Simulation summary

Formula & System & Method & Remark & Result \\
\hline
non-crystalline In-Ga oxide of metal composition In:Ga = 1:5 & O atom (neighbours Ga at 1.88 Å (which has 4 O), Ga at 1.90 Å (5 O), Ga at 1.91 Å (5 O)), non-defective cell, melt-quench realization 8, spectrum broadened by 1 eV, photon energies calibrated using the experimental ZnO peak & LAK with a full core hole on r2SCAN geometries & such values missed their lab check; a learned potential made the glass & onset of the O K-edge absorption (where the cross-section reaches 0.25 Mb) 533.07 eV; centroid of the O K-edge absorption (over 528 to 548 eV) 538.36 eV; peak energy of the O K-edge absorption (1st of 3 peaks) 535.5 eV; peak energy of the O K-edge absorption (2nd of 3 peaks) 538.9 eV; peak energy of the O K-edge absorption (3rd of 3 peaks) 541.2 eV \\
non-crystalline In-Zn oxide of metal composition In:Zn = 2:1 & O atom (neighbours Zn at 1.95 Å (which has 4 O), Zn at 1.99 Å (4 O), In at 2.14 Å (5 O), In at 2.52 Å (6 O); 3.9 Å from the defect) at an O vacancy (charge +2; the missing O was bonded to 4 In; nearest metals In at 2.3 Å, In at 2.4 Å, In at 2.5 Å, In at 2.8 Å and Zn at 3.4 Å), spectral broadening 1 eV, measured ZnO peak used as the energy calibration standard & r2SCAN with half a core hole & such values missed their lab check; a learned potential made the glass & onset of the O K-edge absorption (where the cross-section reaches 0.25 Mb) 531.18 eV; centroid of the O K-edge absorption (over 528 to 548 eV) 538.45 eV; peak energy of the O K-edge absorption (1st of 3 peaks) 533.2 eV; peak energy of the O K-edge absorption (2nd of 3 peaks) 537.9 eV; peak energy of the O K-edge absorption (3rd of 3 peaks) 543.1 eV \\
non-crystalline In-Ga oxide of metal composition In:Ga = 2:1 & O atom (neighbours Ga at 2.08 Å (which has 5 O), In at 2.17 Å (4 O), In at 2.25 Å (5 O), In at 2.32 Å (6 O); 3.05 Å from the defect) at an O vacancy (charge +2; the missing O was bonded to 3 In; nearest metals In at 2.3 Å, In at 2.6 Å, Ga at 2.9 Å, In at 3.3 Å and Ga at 3.4 Å), spectral broadening 1 eV, measured ZnO peak used as the energy calibration standard & r2SCAN with a full core hole & such values missed their lab check; a learned potential made the glass & onset of the O K-edge absorption (where the cross-section reaches 0.25 Mb) 530.73 eV; centroid of the O K-edge absorption (over 528 to 548 eV) 538.04 eV; peak energy of the O K-edge absorption (1st of 3 peaks) 532.3 eV; peak energy of the O K-edge absorption (2nd of 3 peaks) 534.3 eV; peak energy of the O K-edge absorption (3rd of 3 peaks) 539.5 eV \\
amorphous In-Ga-Zn oxide (In:Ga:Zn = 1:4:1) & O atom (neighbours Ga at 1.87 Å (which has 5 O), Ga at 1.92 Å (5 O), In at 2.10 Å (5 O)), defect-free, quenched sample 8, 1 eV broadening, energy scale calibrated to ZnO's measured peak & r2SCAN with half a core hole & such values missed their lab check; a learned potential made the glass & onset of the O K-edge absorption (where the cross-section reaches 0.25 Mb) 532.47 eV; centroid of the O K-edge absorption (over 528 to 548 eV) 539.07 eV; peak energy of the O K-edge absorption (1st of 2 peaks) 536.0 eV; peak energy of the O K-edge absorption (2nd of 2 peaks) 538.5 eV \\
a-InGaZnO4 at a low density of 4.75 g/cm³ & O atom (neighbours Ga at 1.84 Å (which has 4 O), In at 2.09 Å (4 O), In at 2.14 Å (5 O); 2.75 Å from the defect) at an O vacancy (charge +2; the missing O was bonded to 2 In and 1 Ga; nearest metals In at 2.1 Å, In at 2.3 Å, Ga at 2.7 Å, Ga at 3.3 Å and Ga at 3.9 Å), spectral broadening 1 eV, measured ZnO peak used as the energy calibration standard & r2SCAN with a full core hole & such values missed their lab check; a learned potential made the glass & onset of the O K-edge absorption (where the cross-section reaches 0.25 Mb) 531.54 eV; centroid of the O K-edge absorption (over 528 to 548 eV) 538.38 eV; peak energy of the O K-edge absorption (1st of 3 peaks) 533.7 eV; peak energy of the O K-edge absorption (2nd of 3 peaks) 537.5 eV; peak energy of the O K-edge absorption (3rd of 3 peaks) 547.4 eV \\
amorphous InGaZnO_x (In/Ga/Zn molar ratio 1/1/4) & O atom (neighbours Ga at 1.82 Å (which has 4 O), Zn at 1.88 Å (4 O), Zn at 1.96 Å (4 O)), non-defective cell, melt-quench realization 6, spectrum broadened by 1 eV, photon energies calibrated using the experimental ZnO peak & r2SCAN with a full core hole & such values missed their lab check; a learned potential made the glass & onset of the O K-edge absorption (where the cross-section reaches 0.25 Mb) 532.05 eV; centroid of the O K-edge absorption (over 528 to 548 eV) 538.73 eV; peak energy of the O K-edge absorption (1st of 2 peaks) 534.4 eV; peak energy of the O K-edge absorption (2nd of 2 peaks) 537.4 eV \\
amorphous InGaZnO_x (In/Ga/Zn molar ratio 3/2/1) & O atom (neighbours In at 2.23 Å (which has 5 O), In at 2.24 Å (6 O), In at 2.28 Å (6 O), In at 2.33 Å (5 O)), non-defective cell, melt-quench realization 1, spectrum broadened by 1 eV, photon energies calibrated using the experimental ZnO peak & r2SCAN with a full core hole & such values missed their lab check; a learned potential made the glass & onset of the O K-edge absorption (where the cross-section reaches 0.25 Mb) 531.00 eV; centroid of the O K-edge absorption (over 528 to 548 eV) 537.75 eV; peak energy of the O K-edge absorption (1st of 3 peaks) 532.7 eV; peak energy of the O K-edge absorption (2nd of 3 peaks) 537.5 eV; peak energy of the O K-edge absorption (3rd of 3 peaks) 544.4 eV \\
non-crystalline Ga-Zn oxide of metal composition Ga:Zn = 1:5 & O atom (neighbours Ga at 1.82 Å (which has 4 O), Zn at 1.96 Å (4 O), Zn at 1.97 Å (4 O)), non-defective cell, melt-quench realization 4, spectrum broadened by 1 eV, photon energies calibrated using the experimental ZnO peak & LAK with a full core hole on r2SCAN geometries & such values missed their lab check; a learned potential made the glass & onset of the O K-edge absorption (where the cross-section reaches 0.25 Mb) 531.94 eV; centroid of the O K-edge absorption (over 528 to 548 eV) 538.42 eV; peak energy of the O K-edge absorption (1st of 2 peaks) 534.8 eV; peak energy of the O K-edge absorption (2nd of 2 peaks) 542.8 eV \\
amorphous InGaZnO_x (In/Ga/Zn molar ratio 2/3/1) & O atom (neighbours Ga at 1.83 Å (which has 5 O), Ga at 1.96 Å (5 O), In at 2.26 Å (5 O)), defect-free melt-quenched model 1, after rearrangement to a lower-energy configuration, 1 eV broadening, energies calibrated against the measured peak of ZnO & LAK with a full core hole on r2SCAN geometries & such values missed their lab check; a learned potential made the glass & onset of the O K-edge absorption (where the cross-section reaches 0.25 Mb) 531.67 eV; centroid of the O K-edge absorption (over 528 to 548 eV) 538.37 eV; peak energy of the O K-edge absorption (1st of 2 peaks) 534.1 eV; peak energy of the O K-edge absorption (2nd of 2 peaks) 538.8 eV \\
amorphous InGaZnO_x (In/Ga/Zn molar ratio 2/1/1) & O atom (neighbours Ga at 1.83 Å (which has 4 O), Zn at 1.90 Å (4 O), In at 2.11 Å (6 O)), non-defective cell, melt-quench realization 7, spectrum broadened by 1 eV, photon energies calibrated using the experimental ZnO peak & LAK with a full core hole on r2SCAN geometries & such values missed their lab check; a learned potential made the glass & onset of the O K-edge absorption (where the cross-section reaches 0.25 Mb) 532.19 eV; centroid of the O K-edge absorption (over 528 to 548 eV) 538.76 eV; peak energy of the O K-edge absorption (1st of 3 peaks) 533.6 eV; peak energy of the O K-edge absorption (2nd of 3 peaks) 535.8 eV; peak energy of the O K-edge absorption (3rd of 3 peaks) 538.5 eV \\
non-crystalline Ga-Zn oxide of metal composition Ga:Zn = 1:1 & O atom (neighbours Ga at 1.85 Å (which has 4 O), Ga at 1.85 Å (4 O), Zn at 2.21 Å (4 O), Zn at 2.36 Å (5 O)), non-defective cell, melt-quench realization 4, spectrum broadened by 1 eV, photon energies calibrated using the experimental ZnO peak & LAK with a full core hole on r2SCAN geometries & such values missed their lab check; a learned potential made the glass & onset of the O K-edge absorption (where the cross-section reaches 0.25 Mb) 532.34 eV; centroid of the O K-edge absorption (over 528 to 548 eV) 538.62 eV; peak energy of the O K-edge absorption (1st of 6 peaks) 533.8 eV; peak energy of the O K-edge absorption (2nd of 6 peaks) 535.2 eV; peak energy of the O K-edge absorption (3rd of 6 peaks) 536.8 eV; peak energy of the O K-edge absorption (4th of 6 peaks) 538.3 eV \\
non-crystalline In-Ga oxide of metal composition In:Ga = 1:1 & O atom (neighbours Ga at 1.88 Å (which has 4 O), In at 2.08 Å (4 O), In at 2.13 Å (4 O); 2.35 Å from the defect) at an O vacancy (charge 0; the missing O was bonded to 3 In and 1 Ga; nearest metals In at 1.6 Å, In at 2.0 Å, Ga at 2.4 Å, In at 2.4 Å and In at 3.7 Å), spectral broadening 1 eV, measured ZnO peak used as the energy calibration standard & LAK with a full core hole on r2SCAN geometries & such values missed their lab check; a learned potential made the glass & onset of the O K-edge absorption (where the cross-section reaches 0.25 Mb) 531.20 eV; centroid of the O K-edge absorption (over 528 to 548 eV) 538.31 eV; peak energy of the O K-edge absorption (1st of 2 peaks) 533.0 eV; peak energy of the O K-edge absorption (2nd of 2 peaks) 538.8 eV \\
non-crystalline Ga-Zn oxide of metal composition Ga:Zn = 2:1 & O atom (of a hydroxyl; neighbours Ga at 1.85 Å (which has 4 O), Ga at 1.87 Å (4 O); H at 1.053 Å; 1.05 Å from the defect) at interstitial H (charge +1; as a hydroxyl; nearest metals Ga at 2.2 Å, Ga at 2.4 Å, Ga at 2.6 Å, Ga at 3.1 Å and Zn at 3.3 Å), spectral broadening 1 eV, measured ZnO peak used as the energy calibration standard & LAK with a full core hole on r2SCAN geometries & such values missed their lab check; a learned potential made the glass & onset of the O K-edge absorption (where the cross-section reaches 0.25 Mb) 533.94 eV; centroid of the O K-edge absorption (over 528 to 548 eV) 539.91 eV; peak energy of the O K-edge absorption (1st of 2 peaks) 536.6 eV; peak energy of the O K-edge absorption (2nd of 2 peaks) 540.1 eV \\
amorphous InGaZnO_x (In/Ga/Zn molar ratio 3/1/1) & O atom (neighbours Ga at 1.85 Å (which has 4 O), In at 2.08 Å (6 O), In at 2.14 Å (5 O), In at 2.59 Å (5 O)), non-defective cell, melt-quench realization 8, spectrum broadened by 1 eV, photon energies calibrated using the experimental ZnO peak & r2SCAN with half a core hole & such values missed their lab check; a learned potential made the glass & onset of the O K-edge absorption (where the cross-section reaches 0.25 Mb) 532.30 eV; centroid of the O K-edge absorption (over 528 to 548 eV) 538.65 eV; peak energy of the O K-edge absorption (1st of 2 peaks) 534.5 eV; peak energy of the O K-edge absorption (2nd of 2 peaks) 537.7 eV \\
amorphous In-Ga-Zn oxide (In:Ga:Zn = 3:1:2) & O atom (neighbours In at 2.04 Å (which has 6 O), In at 2.08 Å (6 O), In at 2.19 Å (6 O)), defect-free, quenched sample 7, 1 eV broadening, energy scale calibrated to ZnO's measured peak & LAK with a full core hole on r2SCAN geometries & such values missed their lab check; a learned potential made the glass & onset of the O K-edge absorption (where the cross-section reaches 0.25 Mb) 531.52 eV; centroid of the O K-edge absorption (over 528 to 548 eV) 538.24 eV; peak energy of the O K-edge absorption (1st of 2 peaks) 533.5 eV; peak energy of the O K-edge absorption (2nd of 2 peaks) 537.5 eV \\
amorphous InGaZnO_x (In/Ga/Zn molar ratio 10/1/1) & O atom (neighbours In at 2.07 Å (which has 5 O), In at 2.07 Å (5 O), In at 2.15 Å (6 O)), defect-free melt-quenched model 6, after rearrangement to a lower-energy configuration, 1 eV broadening, energies calibrated against the measured peak of ZnO & r2SCAN with a full core hole & such values missed their lab check; a learned potential made the glass & onset of the O K-edge absorption (where the cross-section reaches 0.25 Mb) 531.20 eV; centroid of the O K-edge absorption (over 528 to 548 eV) 538.28 eV; peak energy of the O K-edge absorption (1st of 4 peaks) 532.8 eV; peak energy of the O K-edge absorption (2nd of 4 peaks) 536.1 eV; peak energy of the O K-edge absorption (3rd of 4 peaks) 539.3 eV; peak energy of the O K-edge absorption (4th of 4 peaks) 544.7 eV \\
amorphous InGaZnO_x (In/Ga/Zn molar ratio 2/2/1) & O atom (neighbours Ga at 1.86 Å (which has 4 O), Ga at 1.87 Å (4 O), In at 2.17 Å (6 O)), non-defective cell, melt-quench realization 8, spectrum broadened by 1 eV, photon energies calibrated using the experimental ZnO peak & r2SCAN with half a core hole & such values missed their lab check; a learned potential made the glass & onset of the O K-edge absorption (where the cross-section reaches 0.25 Mb) 532.16 eV; centroid of the O K-edge absorption (over 528 to 548 eV) 538.98 eV; peak energy of the O K-edge absorption (1st of 2 peaks) 535.7 eV; peak energy of the O K-edge absorption (2nd of 2 peaks) 538.8 eV \\
non-crystalline In-Zn oxide of metal composition In:Zn = 1:5 & O atom (neighbours Zn at 1.92 Å (which has 4 O), Zn at 1.99 Å (5 O), Zn at 2.09 Å (5 O), Zn at 2.12 Å (5 O)), non-defective cell, melt-quench realization 1, spectrum broadened by 1 eV, photon energies calibrated using the experimental ZnO peak & r2SCAN with a full core hole & such values missed their lab check; a learned potential made the glass & onset of the O K-edge absorption (where the cross-section reaches 0.25 Mb) 532.15 eV; centroid of the O K-edge absorption (over 528 to 548 eV) 538.36 eV; peak energy of the O K-edge absorption (1st of 2 peaks) 534.3 eV; peak energy of the O K-edge absorption (2nd of 2 peaks) 543.5 eV \\
non-crystalline In-Zn oxide of metal composition In:Zn = 1:2 & O atom (neighbours Zn at 1.99 Å (which has 4 O), In at 2.14 Å (6 O), In at 2.17 Å (6 O), In at 2.17 Å (5 O)), non-defective cell, melt-quench realization 1, spectrum broadened by 1 eV, photon energies calibrated using the experimental ZnO peak & r2SCAN with a full core hole & such values missed their lab check; a learned potential made the glass & onset of the O K-edge absorption (where the cross-section reaches 0.25 Mb) 531.81 eV; centroid of the O K-edge absorption (over 528 to 548 eV) 538.50 eV; peak energy of the O K-edge absorption (1st of 2 peaks) 534.5 eV; peak energy of the O K-edge absorption (2nd of 2 peaks) 538.5 eV \\
amorphous InGaZnO_x (In/Ga/Zn molar ratio 5/1/3) & O atom (neighbours In at 2.05 Å (which has 5 O), Zn at 2.05 Å (4 O), Zn at 2.06 Å (4 O), In at 2.16 Å (5 O); 2.5 Å from the defect) at an O vacancy (charge +2; the missing O was bonded to 2 In and 2 Zn; nearest metals In at 2.3 Å, In at 2.5 Å, Zn at 2.5 Å, Zn at 2.7 Å and Zn at 2.8 Å), spectral broadening 1 eV, measured ZnO peak used as the energy calibration standard & LAK with a full core hole on r2SCAN geometries & such values missed their lab check; a learned potential made the glass; includes a lasting rearrangement of the glass & onset of the O K-edge absorption (where the cross-section reaches 0.25 Mb) 531.68 eV; centroid of the O K-edge absorption (over 528 to 548 eV) 538.36 eV; peak energy of the O K-edge absorption (1st of 4 peaks) 532.9 eV; peak energy of the O K-edge absorption (2nd of 4 peaks) 534.3 eV; peak energy of the O K-edge absorption (3rd of 4 peaks) 536.2 eV; peak energy of the O K-edge absorption (4th of 4 peaks) 539.8 eV \\
non-crystalline Ga-Zn oxide of metal composition Ga:Zn = 5:1 & O atom (neighbours Ga at 1.80 Å (which has 4 O), Zn at 1.92 Å (4 O), Ga at 1.93 Å (5 O)), non-defective cell, melt-quench realization 6, spectrum broadened by 1 eV, photon energies calibrated using the experimental ZnO peak & LAK with a full core hole on r2SCAN geometries & such values missed their lab check; a learned potential made the glass & onset of the O K-edge absorption (where the cross-section reaches 0.25 Mb) 532.75 eV; centroid of the O K-edge absorption (over 528 to 548 eV) 538.97 eV; peak energy of the O K-edge absorption (1st of 3 peaks) 534.7 eV; peak energy of the O K-edge absorption (2nd of 3 peaks) 536.5 eV; peak energy of the O K-edge absorption (3rd of 3 peaks) 543.9 eV \\
amorphous InGaZnO_x (In/Ga/Zn molar ratio 1/3/2) & O atom (neighbours Ga at 1.84 Å (which has 4 O), Zn at 1.90 Å (4 O), Zn at 1.91 Å (4 O); 3.25 Å from the defect) at an O vacancy (charge 0; the missing O was bonded to 2 In and 1 Ga; nearest metals In at 1.3 Å, In at 1.8 Å, Ga at 2.9 Å, Zn at 3.3 Å and Zn at 3.5 Å), spectral broadening 1 eV, measured ZnO peak used as the energy calibration standard & LAK with a full core hole on r2SCAN geometries & such values missed their lab check; a learned potential made the glass & onset of the O K-edge absorption (where the cross-section reaches 0.25 Mb) 532.53 eV; centroid of the O K-edge absorption (over 528 to 548 eV) 538.73 eV; peak energy of the O K-edge absorption (1st of 3 peaks) 535.0 eV; peak energy of the O K-edge absorption (2nd of 3 peaks) 537.8 eV; peak energy of the O K-edge absorption (3rd of 3 peaks) 543.5 eV \\
amorphous In-Ga oxide (In:Ga = 3:1) & O atom (neighbours Ga at 1.81 Å (which has 4 O), Ga at 1.87 Å (5 O), In at 2.20 Å (6 O)), defect-free, quenched sample 5, 1 eV broadening, energy scale calibrated to ZnO's measured peak & r2SCAN with half a core hole & such values missed their lab check; a learned potential made the glass & onset of the O K-edge absorption (where the cross-section reaches 0.25 Mb) 532.17 eV; centroid of the O K-edge absorption (over 528 to 548 eV) 539.26 eV; peak energy of the O K-edge absorption (1st of 3 peaks) 534.5 eV; peak energy of the O K-edge absorption (2nd of 3 peaks) 537.4 eV; peak energy of the O K-edge absorption (3rd of 3 peaks) 541.1 eV \\
amorphous InGaZnO_x (In/Ga/Zn molar ratio 4/1/1) & hydroxyl's O at interstitial H (charge +1) & r2SCAN with a full core hole & such values missed their lab check; a learned potential made the glass; some sites aren't minima in HSE06; some sites include a lasting rearrangement of the glass & onset of the O K-edge absorption (where the cross-section reaches 0.25 Mb, with 1 eV broadening, calibrated to ZnO's measured peak, mean over 30 sites) 533.28 eV; onset of the O K-edge absorption (where the cross-section reaches 0.25 Mb, with 1 eV broadening, calibrated to ZnO's measured peak, lowest of 30 sites) 532.62 eV; onset of the O K-edge absorption (where the cross-section reaches 0.25 Mb, with 1 eV broadening, calibrated to ZnO's measured peak, highest of 30 sites) 534.05 eV; scatter (1σ) of the onset of the O K-edge absorption (over 30 sites) 0.33 eV; onset of the O K-edge absorption (where the cross-section reaches 0.25 Mb, with 1 eV broadening, calibrated to ZnO's measured peak, mean over the 4 sites where it's bonded to 2 In) 533.02 eV; onset of the O K-edge absorption (where the cross-section reaches 0.25 Mb, with 1 eV broadening, calibrated to ZnO's measured peak, mean over the 4 sites where it's bonded to 2 In and 1 Ga) 533.47 eV \\
a-In2O3 & O atom (of a hydroxyl; neighbours In at 2.19 Å (which has 6 O), In at 2.32 Å (6 O), In at 2.43 Å (7 O); H at 0.976 Å; 0.98 Å from the defect) at interstitial H (charge +1; as a hydroxyl; nearest metals In at 2.4 Å, In at 2.7 Å, In at 2.7 Å, In at 2.8 Å and In at 2.8 Å), spectral broadening 1 eV, measured ZnO peak used as the energy calibration standard & r2SCAN with half a core hole & such values missed their lab check; a learned potential made the glass & onset of the O K-edge absorption (where the cross-section reaches 0.25 Mb) 533.06 eV; centroid of the O K-edge absorption (over 528 to 548 eV) 539.76 eV; peak energy of the O K-edge absorption (1st of 4 peaks) 534.8 eV; peak energy of the O K-edge absorption (2nd of 4 peaks) 536.7 eV; peak energy of the O K-edge absorption (3rd of 4 peaks) 539.0 eV; peak energy of the O K-edge absorption (4th of 4 peaks) 545.8 eV \\
non-crystalline Ga-Zn oxide of metal composition Ga:Zn = 1:2 & O atom (neighbours Zn at 1.94 Å (which has 4 O), Zn at 1.96 Å (4 O), Zn at 2.12 Å (4 O), Zn at 2.12 Å (4 O)), non-defective cell, melt-quench realization 1, spectrum broadened by 1 eV, photon energies calibrated using the experimental ZnO peak & r2SCAN with a full core hole & such values missed their lab check; a learned potential made the glass & onset of the O K-edge absorption (where the cross-section reaches 0.25 Mb) 531.77 eV; centroid of the O K-edge absorption (over 528 to 548 eV) 538.34 eV; peak energy of the O K-edge absorption (1st of 2 peaks) 534.0 eV; peak energy of the O K-edge absorption (2nd of 2 peaks) 544.9 eV \\
non-crystalline In-Zn oxide of metal composition In:Zn = 1:1 & O atom (neighbours Zn at 1.94 Å (which has 4 O), Zn at 1.98 Å (5 O), In at 2.11 Å (5 O), In at 2.21 Å (6 O)), non-defective cell, melt-quench realization 6, spectrum broadened by 1 eV, photon energies calibrated using the experimental ZnO peak & r2SCAN with a full core hole & such values missed their lab check; a learned potential made the glass & onset of the O K-edge absorption (where the cross-section reaches 0.25 Mb) 532.23 eV; centroid of the O K-edge absorption (over 528 to 548 eV) 538.60 eV; peak energy of the O K-edge absorption (1st of 3 peaks) 534.2 eV; peak energy of the O K-edge absorption (2nd of 3 peaks) 537.1 eV; peak energy of the O K-edge absorption (3rd of 3 peaks) 544.7 eV \\